Within r2SCAN+rVV10, the etch step (*O)3Ge(OH) + HF(g) → (*O)3GeF + H2O(g) (HF replacing OH; Ge in place of the reacting Si atom) on hydroxylated α-cristobalite SiO2(101) (4.9 OH/nm², single silanols) (1.63 nm² cell) is found to have a zero-point vibrational energy (ZPVE) correction to the barrier height from the adsorbed state of -0.07 eV, a ZPE correction to E_TS (referenced to the separated reactants) of 0.02 eV, a ZPE correction to the reactant adsorption energy of 0.09 eV and a ZPE correction to the reaction energy (separated reactants → separated products) of 0.00 eV.
Within r2SCAN+rVV10, the reaction AsH3(g) + H* → AsH2* + H2(g) (exchange with a surface group; the two bonds swap partners) at a surface Ge atom next to Ge on Si(001)-(2×1)-H surface (2.36 nm² cell) is found to have a ZPE(TS) − ZPE(adsorbed state) of -0.06 eV, a zero-point correction to E_TS, with the separated reactants as the zero of energy of -0.03 eV, a zero-point energy correction to the adsorption energy before reaction of 0.03 eV and a ZPE correction to the reaction energy, separated reactants → separated products of -0.09 eV.
Within r2SCAN+rVV10, the reaction GeH2(g) → GeH2* (addition to dangling bonds; the Ge atom bridges the two sites) at neighbouring atoms of two dimers in one row (bare Si and bare Si) on 2×1-reconstructed clean Si(001) (2.36 nm² cell) is found to have a ZPE(TS) − ZPE(adsorbed state) of -0.04 eV and a zero-point correction to E_TS, with the separated reactants as the zero of energy of 0.11 eV.
Within r2SCAN+rVV10, the etch step *SnF + *O + HF(g) + HF(g) → *SnF-F + *O-H + HF(g) (HF splitting its H-F bond over SnF and O, with a second HF as the proton's relay) on fluorinated rutile SnO2(110), with 4.7 terminal F and 4.7 bridging F per nm² (1.29 nm² cell) (remark: sensitive to the slab's thickness; the saddle covers only a later part of the step) is found to have a zero-point vibrational energy (ZPVE) correction to the barrier height from the adsorbed state of -0.08 eV and a ZPE correction to E_TS (referenced to the separated reactants) of 0.09 eV.
The etch step (*N)2(*NH)SiF + HCl(g) → (*N)2SiClF···*NH2 (HCl adding across the Si-N back bond (to *NH)) on β-Si3N4(0001) with 6.0 F and 6.0 NH per nm² (1.50 nm² cell) was studied in r2SCAN+rVV10, where its zero-point vibrational energy (ZPVE) correction to the barrier height from the adsorbed state equals 0.08 eV, its ZPE correction to E_TS (referenced to the separated reactants) equals 0.12 eV, its ZPE correction to the reactant adsorption energy equals 0.03 eV and its zero-point vibrational energy (ZPVE) contribution to the reaction energy from isolated reactants to product equals 0.19 eV.
Within r2SCAN+rVV10, the etch step *Hf + *OH + HI(g) → *Hf-I + H2O(g) (HI turning OH into H2O) on hydroxylated m-HfO2(001) [7.6 bridging OH nm⁻²] (1.06 nm² cell) is found to have a ΔE_ZPE for the barrier measured from the adsorbed state of -0.01 eV, a ZPE(TS) − ZPE(separated reactants) of 0.03 eV, a zero-point correction to the adsorption energy before reaction of 0.04 eV and a ZPE correction to the reaction energy (separated reactants → separated products) of 0.06 eV.
Within r2SCAN+rVV10, the reaction O-H* + O-WCl4* → (O)2WCl3* + HCl (later ligand exchange; following O-H* + WCl5 → O-WCl4* + HCl; the grafted W is bonded to one O of the surface) on hydroxylated α-Al2O3(0001), with 15.3 bridging OH per nm² (1.37 nm² cell) is found to have a ΔZPE‡ of -0.15 eV and a difference in zero-point energy between the separated products and the reactant state (products minus reactant) of -0.17 eV.
The etch step *MoOCl3 + *Cl → MoOCl4(g) (the Mo is an adatom, and takes Cl from the terrace) on Mo(110) with 5.4 Cl per nm² on its terrace (1.12 nm² cell) was studied in r2SCAN+rVV10 (remark: the saddle may be that of another motion), where its zero-point energy correction to the barrier height equals 0.00 eV.
The reaction H* + H* → H2(g) (recombinative desorption) at two neighbouring top atoms (Ga-H and Ga-H) on H-covered GaN(0001), with one Mg atom in the nearest like top site that isn't bonded to the site (H on three top atoms in four, 1.05 nm² cell) was studied in r2SCAN+rVV10 (remark: other bonds change too; the saddle covers only a later part of the step; the surface rearranged as it relaxed), where its ΔZPE‡ equals -0.13 eV.
The reaction AlCl3(g) + H* → AlCl2* + HCl(g) (exchange with a surface group; the molecule's Cl atom bonds to the surface group's H atom, and the rest of the molecule stays on the surface) at a surface Ga atom on hydrogen-covered GaN(0001) (H on three top atoms in four, 1.05 nm² cell) was studied in r2SCAN+rVV10, where its zero-point correction to the activation barrier (from an intermediate) equals -0.09 eV, its zero-point correction to E_TS, with the separated reactants as the zero of energy equals -0.04 eV, its zero-point energy correction to the adsorption energy before reaction equals 0.03 eV and its ZPE correction to the reaction energy, separated reactants → separated products equals -0.02 eV.
Within r2SCAN+rVV10, the reaction GaCl3(g) + H* → GaCl2* + HCl(g) (exchange with a surface group; the molecule's Cl atom bonds to the surface group's H atom, and the rest of the molecule stays on the surface) at a surface Al atom on hydrogen-covered AlN(0001) (H on three top atoms in four, 1.00 nm² cell) is found to have a ZPE(TS) − ZPE(adsorbed state) of -0.09 eV, a zero-point correction to E_TS, with the separated reactants as the zero of energy of -0.05 eV and a zero-point energy correction to the adsorption energy before reaction of 0.04 eV.
Within r2SCAN+rVV10, the reaction SiH2Cl2(g) + H* → SiHCl2* + H2(g) (exchange with a surface group; the two bonds swap partners) at a surface Ge atom on Ge(110)-H surface (1.36 nm² cell) is found to have a ZPE(TS) − ZPE(adsorbed state) of -0.05 eV, a zero-point correction to E_TS, with the separated reactants as the zero of energy of -0.04 eV, a zero-point energy correction to the adsorption energy before reaction of 0.01 eV and a ZPE correction to the reaction energy, separated reactants → separated products of -0.12 eV.
Within r2SCAN+rVV10, the reaction C (adatom) + Si (top layer) → C (top layer) + Si (adatom) (an adatom's exchange into the top layer) on clean Si(001)-2×1, strained by −1.5% in its plane (2.29 nm² cell) is found to have a ΔZPE‡ of -0.03 eV and a zero-point vibrational energy (ZPVE) correction to the reaction energy of -0.01 eV.